First-principles data

According to spin-polarized r²SCAN+rVV10 on geometries relaxed without spin, a short-circuited TiN(111)/AlN(0001)/TiN(111) capacitor with a wurtzite film and Ti-terminated electrodes (8 cation planes thick, rock-salt TiN strained to fit the film, abrupt single-domain model, with 1/3 N added for each outermost cation at its top interface, polarized toward the top interface) (remark: not checked against measurements; includes any change in the interface's reconstruction) has an uncorrected reaction energy for N uptake by the stoichiometric interface from N2 at 0 K of -2.18 eV per N added. According to ωB97X-D3(BJ), gaseous Rh(SiClF2)Cl2 has a magnitude of the dipole moment of 1.42 D. At the HSE06 on r²SCAN+rVV10 geometries level, antipolar orthorhombic (Pbca) Hf0.5Zr0.5O2 with Eu on 12.5% of the cation sites and compensating vacancies on 3.12% of the O sites (stress-free, one quasi-random Hf14Zr14Eu4O62 cell) (remark: not checked against measurements; 4f levels left out) shows a highest occupied state relative to that of the ferroelectric Pca2_1 phase (anion alignment) of -0.05 eV and a lowest unoccupied level relative to that of the polar Pca21 phase, aligned at the anions of -0.04 eV. At the HISS level, a missing Si atom close to the SiO2/Si(111) heterointerface (site with 4 bonded Si neighbours, 4.9 Å into Si from interface 1) (remark: one site in one model; one charge is only metastable; a nearby site is lower; a lower state of another sort isn't counted; the defect moves or rebonds away from this site; the same calculation in HSE06 missed its lab check) shows a Fermi energy relative to the Si VBM at which charge states -1 and -2 are equally stable of 1.51 eV. At the r²SCAN+rVV10 level, wurtzite AlN with Zn on 8.33% of the cation sites and Ti on 8.33% of the cation sites ((0001) film at +3% biaxial strain, one quasi-random Al40Zn4Ti4N48 cell, lowest unconstrained path found for polarization reversal in 48 formula units) (remark: not checked against measurements) shows a ferroelectric switching energy barrier of 68.4 meV per formula unit. According to r2SCAN, As on B's site next to C on As's site in cubic BAs (space group F-43m) (charge -1, C3v symmetry, local vibrational mode: the 3rd highest of 4, in a phonon gap) (remark: the cell may be too small; may depend on the cell's size and k-points) has a mode kinetic energy fraction on the defect C of 0.71, a maximum kinetic energy distribution (KED) fraction among the 3 boron atoms 1.64 Å from the defect's carbon of 0.03, a 2nd highest kinetic energy distribution (KED) fraction among the 3 boron atoms 1.64 Å from the defect's carbon of 0.03, a kinetic energy fraction of the mode localised on the 3rd largest contributor of the 3 B neighbours at 1.64 Å from the defect C of 0.03 and an angle between ⟨111⟩ and the displacement of the defect C atom of 1 °. According to r²SCAN molecular dynamics, one impact of a neutral 15 eV Ar atom on clean MgO(100) (incident along the normal, aimed at a point 0.1 Å from the highest Mg atom, on a line that passes 0.10 Å from Mg at the top and 0.09 Å from O 2.1 Å below the top, slab at 0 K) (remark: not checked against measurements; the total energy wasn't well conserved; one trajectory, not a mean) has an exit energy of the reflected Ar of 3.33 eV and a percentage of initial kinetic energy retained by the reflected argon of 22.2 %. At the optB88-vdW//rev-vdW-DF2 level, the reaction Rh(hfac)(CO)2* → Rh(CF3C(O)CC(CF3)O)(CO)2* + H* on Rh(211) precovered with 5.6 Al per nm² (1.78 nm² cell, hfac: hexafluoroacetylacetonate) (remark: the same calculation in rev-vdW-DF2 missed its lab check on clean surfaces' barriers; the barrier may be too low, as DFT didn't follow the whole path; it binds differently on the clean surface) shows an ETS(covered) − ETS(clean), both relative to the gas phase of -0.67 eV. At the r²SCAN with half a core hole level, an O atom (neighbours Ga at 1.88 Å (which has 4 O), Zn at 2.00 Å (4 O), Zn at 2.06 Å (4 O), In at 2.37 Å (7 O)) in a-InGaZnO (In:Ga:Zn = 1:2:1) (melt-quench model no. 5, without defects, 1 eV smearing, energy calibration from the experimental ZnO peak position) (remark: such values missed their lab check; a learned potential made the glass) shows an O K-edge absorption onset at a cross section of 0.25 Mb of 532.33 eV, an O K-edge XAS intensity-weighted average energy (IWAE, 528–548 eV) of 538.69 eV, an oxygen K-edge absorption peak energy (1st of 2 peaks) of 537.7 eV and a position of the 2nd of 2 oxygen K-edge absorption peaks of 544.0 eV. At the LAK on r²SCAN geometries level, the P6₃mc phase of InN with 2.78% of its indium atoms replaced by germanium (8.9×10²⁰ cm⁻³) (periodic neutral impurities, r2SCAN lattice of the undoped host, spin-orbit coupling neglected) (remark: the same calculation in HSE06 missed its lab check) shows a c-axis optical effective mass of the undoped host at the same electron density in the rigid-band approximation of 0.391 m_e and an optical effective mass perpendicular to the c axis (undoped host, rigid bands, same electron concentration) of 0.425 m_e. According to rev-vdW-DF2, O atom transfer from adsorbed CH3O to the Al-terminated NiAl(100) surface, leaving CH3* (remark: not checked against measurements) has a surface reaction energy ΔE, each adsorbate in its own cell of -1.23 eV. At the r²SCAN+rVV10 level, an adsorbed Ta5 cluster on an α-cristobalite SiO2(101) slab with areal densities of 2.4 nm⁻² for OSi(CH3)3 and 2.4 nm⁻² for OH (remark: this method missed its lab check; reactions weren't searched for, so a lower one may exist) shows an energy of a surface-bond-breaking form relative to the ground-state intact form of -6.07 eV. According to harmonic transition-state theory on rev-vdW-DF2, the reaction H2O2* → 2 OH* on Mo(110) precovered with 1.1 PhMe per nm² (simulation cell of 1.75 nm² in the surface plane) (remark: this method missed its lab check on clean surfaces' barriers; a lower path, on which other bonds change too, may exist; no saddle, as the path falls straight to the products; may be too fast, as any rise to the separated fragments isn't counted; a reactant or product has no intact minimum) has a base-10 logarithm of the per-site reverse rate constant in s⁻¹ at 300 °C and unit coverages of -30.6. According to HSE06, a N atom occupying an O lattice site neighboring a Fe atom occupying a Ga lattice site (N_O–Fe_Ga) in monoclinic Ga2O3 (charge +1, spin 5/2, on the Ga site with 6 O at a mean 2.00 Å and the O site with 3 Ga at a mean 1.87 Å, about Cs symmetry, nucleus: O with 3 Ga at 1.82 to 2.06 Å and 1 Fe at 2.13 Å, 2.13 Å from the atom with the most spin, mean of 2 alike) has a ¹⁷O isotropic hyperfine coupling constant of -9.48 MHz, a ¹⁷O dipolar hyperfine coupling T (A∥ = a_iso + 2T) of -2.67 MHz, a nuclear quadrupole coupling constant of ¹⁷O of -2.88 MHz, a quadrupolar asymmetry parameter ηQ of 0.60, a spin density integrated over the atom's Voronoi cell of 0.069 electrons and a PAW-sphere s spin population of the atom of 0.006 electrons. At the transition-state theory with Eckart tunneling on ωB97M-V//ωB97X-D3(BJ) level, the gas-phase abstraction Rh(acac)3 + CH3 → Rh(CH3C(O)CHC(CH2)O)(acac)2 + CH4 (acac: acetylacetonate) (remark: not checked against measurements) shows a log10 of the high-pressure-limit rate constant (cm³ molecule⁻¹ s⁻¹) at 100 °C of -17.8, a log10 of the high-pressure-limit rate constant (cm³ molecule⁻¹ s⁻¹) at 200 °C of -16.9, a log10 of the high-pressure-limit rate constant (cm³ molecule⁻¹ s⁻¹) at 300 °C of -16.3 and a log10 of the high-pressure-limit rate constant (cm³ molecule⁻¹ s⁻¹) at 400 °C of -15.8. At the r²SCAN on r²SCAN+rVV10 geometries level, a Br atom (bonded to Ti) of intact adsorbed TiBr4 on (111) surface of iridium with 25% of its fcc hollows occupied by oxygen in a 2×2 superstructure (θ = 0.98 nm⁻²) (remark: at best metastable, as a reacted form is lower; a bond of the surface opens) shows a Q_Bader of Br (ground state) of -0.48 e, a Br Bader charge (core-hole state, incl. hole charge) of 0.07 e and a number of electrons gained by the adsorbate on core-hole formation from Bader analysis, which overestimates the charge transfer of 0.76. At the LAK on r²SCAN geometries level, an In atom (bonded to 5 O; 3.47 Å from the defect) at interstitial H (charge -1; as H on metal; nearest metals Ga at 1.8 Å, In at 1.9 Å, Zn at 3.0 Å, In at 3.4 Å and In at 3.4 Å) in amorphous In-Ga-Zn oxide (In:Ga:Zn = 3:1:1) (remark: such values missed their lab check, which had only other elements; a learned potential made the glass; usually not the lowest form at this charge) shows an indium-115 quadrupolar coupling C_Q of 197 MHz. According to HSE06 ΔSCF on r²SCAN+rVV10 geometries, a C atom (in C6H14O3V; bonded to 3 H and C; one of 4 alike) of the adsorbed product of the step O-H* + VO(OiPr)3 → O-VO(OiPr)2* + iPrOH on hydroxylated α-Al2O3(0001) (15.3 bridging OH/nm²) (θ = 0.73 nm⁻²) (remark: its lab check passed, but had no case like this; the product may have lower forms) has a C 1s binding energy (referenced to the vacuum level of the adsorbate-free surface, calibrated to one measured line) of 289.74 eV. According to LAK on r²SCAN geometries, an O atom (bonded to 2 In and 1 Zn; to 2 In and 2 Zn without the defect; 2.84 Å from the defect) at an O vacancy holding one H (charge -1; as H on metal; the missing O was bonded to 3 Zn; nearest metals Zn at 1.7 Å, Zn at 1.7 Å, Zn at 2.8 Å, Zn at 3.1 Å and In at 3.1 Å) in In-Zn-O in the amorphous phase (In:Zn at. ratio 1:2) (remark: such values missed their lab check; a learned potential made the glass; it may ionize in a larger cell; metals trap two of the electrons, and in HSE06 such forms are almost never as stable as charge +1; includes a lasting rearrangement of the glass) has a nuclear quadrupole coupling constant C_Q of ¹⁷O of 3.36 MHz. At the r2SCAN level, an O atom (bonded to 1 In, 1 Ga and 1 Zn; to 2 In, 1 Ga and 1 Zn without the defect; 1.70 Å from the defect) at interstitial H (charge -1; as a hydroxyl; nearest metals Zn at 2.4 Å, Zn at 2.5 Å, Ga at 2.5 Å, In at 2.8 Å and Ga at 3.0 Å) in a-InGaZnO (In:Ga:Zn = 2:1:3) (remark: such values missed their lab check; a learned potential made the glass; metals trap two of the electrons, and in HSE06 such forms are almost never as stable as charge +1; includes a lasting rearrangement of the glass) shows a nuclear quadrupole coupling constant C_Q of ¹⁷O of 2.07 MHz and a ηQ of 0.75. At the rev-vdW-DF2//r²SCAN+rVV10 level, a neutral In atom on Ge's site in H-passivated Ge(111) (1.25 nm² slab cell) (remark: r2SCAN+rVV10 missed its lab check) shows an energy of the substituent in the top layer relative to layer 8 (negative if favourable) of 0.08 eV, a layer-8-to-layer-2 segregation energy, negative if favored of -0.03 eV, an energy change on moving the substituent from the eighth atomic layer to the third (negative if favourable) of -0.07 eV, a segregation energy from layer 8 to layer 4, negative if favorable of 0.00 eV and a surface segregation energy from layer 8 with the site's H removed to ½ H2 in the gas phase (negative if favorable) of 0.24 eV. According to G0W0@ωB97X-D3(BJ)//ωB97X-D3(BJ), gaseous FeF2(CO)4 (name: tetracarbonyldifluoroiron) (remark: not checked against measurements; a ground state's spin is unsure) has an electron binding energy of occupied level 13, numbered downward from the highest with degenerate levels taken together of 17.7 eV, an electron binding energy of occupied level 14, numbered downward from the highest with degenerate levels taken together of 18.1 eV, an electron binding energy of occupied level 15, numbered downward from the highest with degenerate levels taken together of 20.3 eV, an electron binding energy of occupied level 16, numbered downward from the highest with degenerate levels taken together of 20.7 eV, an electron binding energy of occupied level 17, numbered downward from the highest with degenerate levels taken together of 32.9 eV and an electron binding energy of occupied level 18, numbered downward from the highest with degenerate levels taken together of 36.5 eV. At the RPBE//r²SCAN+rVV10 level, the reaction SiH3* → SiH2* + H* (decomposition of an adsorbed fragment; the group's H moves to a surface Si atom that is bonded to its site) at the two atoms of one dimer (Si-SiH3 and bare Si) on 3C-SiC(001)-2×1, otherwise covered with H (1.52 nm² slab cell) (remark: r2SCAN+rVV10 missed its lab check on barriers) shows an energy barrier of 1.08 eV and a reverse activation barrier Ea(rev) of 1.00 eV. At the r²SCAN on HSE06 geometries level, a vacant Y site neighboring a N atom occupying an O lattice site (Va_Y–N_O) in bixbyite Y2O3 (charge -1, spin 1/2, on the Y site with 6 O at a mean 2.28 Å, about C1 symmetry, nucleus: Y with 5 O at 2.21 to 2.34 Å and 1 N at 2.55 Å, 2.55 Å from the atom with the most spin) (remark: this charge is never the stable one; the isotropic part lacks core polarization) shows a ⁸⁹Y Fermi contact coupling a_iso of 6.96 MHz and an Y-89 axial HFCC b (A∥ = a_iso + 2b) of -0.45 MHz. According to LAK on r²SCAN geometries, cubic SrTiO3 (Pm-3m) with Hf at 12.5% of the Ti positions and a dopant density of 2.1 × 10²¹ /cm³ (periodic neutral impurities, r2SCAN lattice of the undoped host, spin-orbit coupling neglected) (remark: not checked against measurements; forms that distort the whole host were lower) has a computed gap between occupied and unoccupied bands of the doped supercell at the sampled k-points of 2.590 eV. According to rev-vdW-DF2, the band of the bend of SiH bonded to Ge and two Si (2 modes per cell) beside the reacting site before the step Si2H6(g) → Si2H5* + H* (at two bonded surface atoms (bare Ge and bare Ge)) on H/Si(110) (H-capped everywhere but the reacting site) (lateral cell size 1.3 nm²) (remark: not checked against measurements) has an integrated IR absorption intensity per cell, polarised along the surface normal of 1.3 km/mol. At the r²SCAN+rVV10//rev-vdW-DF2 level, HCO adsorbed on Al/Ru-terminated RuAl(110) (remark: the same calculation in rev-vdW-DF2 missed its lab check; the slab's lower magnetic state isn't used) shows an E_f [CH4(g)/H2O(g)/H2(g) reference] of 0.76 eV. At the HSE06 level, Al on Ga's site next to a vacancy of Ga in wurtzite GaN (space group P63mc) (net spin 1 μB at charge -2 and 0 μB at charge -3) (remark: from an extrapolated curve; such barriers missed their lab check, and real ones can be far lower) shows a classical activation energy for hole capture at charge -3, from the CC diagram of 1.68 eV. At the PBEsol ΔSCF on r²SCAN+rVV10 geometries level, a C atom (in C8H13Pt; bonded to 3 H and C) of reacted Pt(MeCp)Me3 (split into C8H13Pt (on Ge and Si) and CH3 (on Si)) on bare Si0.5Ge0.5(100), with buckled dimers (p(2×2)) (coverage 0.82 per nm²) (remark: not checked against measurements; one random arrangement of the alloy; other products may be lower) shows a core-level C 1s binding-energy shift (relative to C bonded to 3 H and C in gaseous Pt(MeCp)Me3) of -0.66 eV. At the DD-PBE0 + transition-state theory with r²SCAN prefactors level, low-density a-InGaZnO4 (5.24 g/cm³) with interstitial H (model 7 (168 atoms/cell)) (remark: a learned potential made the glass; the activation energy is too high, to judge by measurements) shows a base-10 logarithm of the diffusivity prefactor D0 in cm²/s in the +1 charge state, 100–400 °C of -0.9. According to ωB97M-V//ωB97X-D3(BJ), the insertion reaction Ta(CH3)3Cl2 + SiCl2 → Ta(SiCl2CH3)(CH3)2Cl2 in the gas phase (remark: this method missed its lab check on transition metals' reaction enthalpies) has an enthalpy of reaction at 298 K of -157.9 kJ/mol, a reaction Gibbs energy ΔrG at 100 °C and 1 bar of -94.2 kJ/mol, a reaction Gibbs energy ΔrG at 200 °C and 1 bar of -77.0 kJ/mol, a reaction Gibbs energy ΔrG at 300 °C and 1 bar of -60.0 kJ/mol and a reaction Gibbs energy ΔrG at 400 °C and 1 bar of -43.2 kJ/mol. According to RPBE//rev-vdW-DF2, the reaction Si2H6* → SiH3SiH2* + H* on Si-terminated NiSi2(111) precovered with 1.7 PF3 per nm² (1.15 nm² cell) has a transition-state energy relative to the gas-phase reactant of 0.89 eV and an ETS(covered) − ETS(clean), both relative to the gas phase of 0.01 eV.